DFT results

Q: What does r2SCAN meta-GGA give for Cs2InCl5 (I4mm)?
A: The Voigt–Reuss–Hill shear modulus is 4.85 GPa, the polycrystalline Young's modulus (Hill) is 12.71 GPa, the c$_{11}$ is 15.89 GPa, the c$_{12}$ is 7.38 GPa, the c$_{13}$ is 9.52 GPa and the c$_{33}$ is 16.42 GPa.